DFT results

Q: What does r²SCAN+U+rVV10 give for trigonal LiTlMnBr6 (No. 149)?
A: The in-plane (ab) hole effective mass is 1.2 m_0 and the m_h* along c is 1.0 m_0.